When the Mo adatom on the Mo/Si-terminated (103) surface of C11b MoSi$_{2}$ (unreconstructed surface) is calculated with RPBE (remark: not checked against measurements; its lowest form is Mo on Si's site plus Si adatom; this ideal face wouldn't be stable in equilibrium; may not be converged with the cell's size), the effective formation energy with chemical potentials set by the stoichiometric bulk crystal at 300 °C is 2.03 eV.

We ran r2SCAN ΔSCF on HSE06 geometries on a C atom (bonded to 3 Si at 1.77 to 1.78 Å; 2.1 Å from the defect's centre; 5.7 Å into the 4H-SiC from the interface at the C face (000-1) of 4H-SiC) (the higher in binding energy of 2 such) at a Si vacancy (charge -3; spin moment 1 μB; 6.4 Å into the 4H-SiC from the interface at the C face (000-1) of 4H-SiC) in a stack of SiO$_{2}$/4H-SiC structure with polar interfaces (remark: atoms' shifts narrowly missed their lab check; one small model of the interface; the mean of any spin-split line) and found that its C 1s BE shift (reference: mean peak position inside defect-free 4H-SiC) is -3.03 eV.

When an intermediate in the gas-phase exchange of ligands between HfF$_{4}$ and BCl$_{3}$ to give HfClF$_{3}$ and BCl$_{2}$F (total spin 0, having both the existing and the new bonds) is calculated with PW6B95-D3(BJ)//ωB97X-D3(BJ) (remark: not checked against measurements), the relative enthalpy at 298 K (vs. separated reactants) is -51.7 kJ/mol.

When the etch step (*Si)2(*SiH)Si• + COF2(g) → (*Si)2(*SiH)SiF + COF(g) (the dangling bond taking F from COF2) on Si(100)-(2×1), with one H on each dimer atom (1.18 nm² cell) is calculated with r2SCAN+rVV10, the change in zero-point energy from the adsorbed reactant to the transition state is -0.08 eV, the vibrational zero-point correction to the saddle-point energy relative to the infinitely separated reactants is -0.06 eV, the zero-point energy correction to the adsorption energy prior to reaction is 0.01 eV and the ZPE contribution to the overall reaction energy (reactants and products both separated) is -0.08 eV.

When Ag on Mg's site in MgO (Fm-3m) (charge +1, spin 1, about Oh symmetry, nucleus: Mg with 6 O at 2.06 to 2.11 Å, 4.25 Å from the atom with the most spin, mean of 6 alike) is calculated with HSE06 hybrid DFT, the ²⁵Mg nuclear quadrupole coupling constant is 1.04 MHz, the nuclear quadrupole coupling asymmetry η is 0.00, the site spin magnetisation (Voronoi-cell integration) is 0.008 electrons, the net s-electron spin within the atom's projector augmented-wave sphere is 0.001 electrons, the PAW-sphere p spin population of the atom is 0.002 electrons and the d contribution to the site's PAW-sphere spin magnetisation is 0.001 electrons.

When C on S's site next to a vacancy of W in 2H-WS2 (P63/mmc) (2H polytype, at the measured lattice, charge -2, C1 symmetry, atom: the defect's C, with 2 S and 2 W as neighbours) is calculated with r2SCAN meta-GGA, the on-site force constant along the stiffest axis (all other atoms fixed) is 24.7 eV/Å², the middle eigenvalue of the on-site force-constant matrix with all other atoms held fixed is 20.6 eV/Å² and the on-site force constant along the softest direction (all other atoms fixed) is 11.5 eV/Å².

When an O atom (neighbours Ga at 1.91 Å (which has 5 O), Ga at 1.93 Å (4 O), In at 2.21 Å (6 O), In at 2.35 Å (5 O); 2.06 Å from the defect) at an O vacancy (charge +2; the missing O was bonded to 1 In and 2 Ga; nearest metals In at 1.9 Å, Ga at 2.0 Å, Ga at 2.1 Å, In at 3.3 Å and In at 3.4 Å) in amorphous In-Ga-O with In:Ga = 1:2 is calculated with LAK with a full core hole on r2SCAN geometries (remark: such values missed their lab check; a learned potential made the glass; includes a lasting rearrangement of the glass), the shift in the O K-edge absorption threshold with respect to the same atom without the defect is 0.11 eV and the ΔE$_{centroid}$ (O K-edge XAS, relative to the same atom without the defect) is -0.94 eV.

When the gas-phase protolysis Ru(MeCp)2 + CH3OH → Ru(CH3O)(MeCp) + MeCpH (MeCpH: 1-methylcyclopentadiene) is calculated with transition-state theory with Eckart tunneling on PBE0-D3(BJ)//ωB97X-D3(BJ) (remark: the same calculation in ωB97M-V missed its lab check on rates), the log10 of the high-pressure-limit rate constant (cm³ molecule⁻¹ s⁻¹) at 100 °C is -42.8, the log10 of the high-pressure-limit rate constant (cm³ molecule⁻¹ s⁻¹) at 200 °C is -35.5, the log10 of the high-pressure-limit rate constant (cm³ molecule⁻¹ s⁻¹) at 300 °C is -31.4 and the log10 of the high-pressure-limit rate constant (cm³ molecule⁻¹ s⁻¹) at 400 °C is -28.7.